DFT results

With PBE, we obtain for YPS4 (yttrium thiophosphate) (space group I-4) a ΔE_f of -0.90 eV atom⁻¹. Calculations on Co2GaSn (space group P4/mmm) with LDA (remark: doubtful: it includes the strain energy of another functional's geometry) yield a ΔE_f of 0.04 eV atom⁻¹. With PBE, we obtain for Sn2GeSiTe8 (space group P-42m) (remark: doubtful: it includes the strain energy of another functional's geometry) a ΔE_f of 0.09 eV atom⁻¹. Calculations on Ag3As (space group P63/mmc) with PBE yield a ΔE_f of 0.12 eV atom⁻¹.